When a sheet of HfSTe is calculated with PBE, the electronic density of states near the Fermi level (within about 0.2 eV) is 0.223 states/eV per atom. We ran PBE+D3(BJ) on a sheet of TaS2 (two layers, turned 180°, S over a hollow) and found that its electronic density of states near the Fermi level (within about 0.2 eV) is 0.737 states/eV per atom and its bilayer binding energy is 0.545 J/m2. When a sheet of ZrTe2 (two layers, parallel, Te over Zr) is calculated with LDA, the electronic density of states near the Fermi level (within about 0.2 eV) is 0.328 states/eV per atom. We ran LDA on a sheet of TiTe2 (two layers, parallel, Te over a deeper Te) and found that its electronic density of states near the Fermi level (within about 0.2 eV) is 0.477 states/eV per atom and its bilayer binding energy is 0.309 J/m2. When a sheet of GeGaSbTe4 is calculated with rVV10, the electronic density of states near the Fermi level (within about 0.2 eV) is 0.669 states/eV per atom. When a sheet of PtTe (two layers, turned 180°, Te over Te) is calculated with rev-vdW-DF2, the electronic density of states near the Fermi level (within about 0.2 eV) is 0.477 states/eV per atom and the bilayer binding energy is 0.391 J/m2. We ran LDA on a sheet of GeSb2S4 (two layers, turned 180°, S over Ge) and found that its electronic density of states near the Fermi level (within about 0.2 eV) is 0.108 states/eV per atom. We ran PBE+D3(BJ) on a sheet of Cr2S2Se (remark: doubtful: the cells may be in different spin or electronic states, so their differences needn't come from the stated change) and found that its electronic density of states near the Fermi level (within about 0.2 eV) is 0.733 states/eV per atom, its spin polarisation of the electronic states near the Fermi level is 53.71 % and its largest single-site spin moment (m_max) is 2.925 μB. We ran PBE+D3(BJ) on a sheet of VS2 and found that its electronic density of states near the Fermi level (within about 0.2 eV) is 0.342 states/eV per atom, its spin polarisation of the electronic states near the Fermi level is -8.48 % and its largest single-site spin moment (m_max) is 0.868 μB. When a sheet of NbSe2 is calculated with r2SCAN, the electronic density of states near the Fermi level (within about 0.2 eV) is 0.866 states/eV per atom. We ran PBE+D3(BJ) on a sheet of ordered Zr0.5Ti0.5Br (two layers, turned 180°, Br over Ti) and found that its electronic density of states near the Fermi level (within about 0.2 eV) is 0.601 states/eV per atom and its bilayer binding energy is 0.368 J/m2. When a sheet of CoO2 (two layers, parallel, O over O) is calculated with PBE+D3(BJ), the electronic density of states near the Fermi level (within about 0.2 eV) is 0.745 states/eV per atom, the spin polarisation of the electronic states near the Fermi level is -77.37 %, the largest single-site spin moment (m_max) is 0.744 μB and the bilayer binding energy is 0.237 J/m2.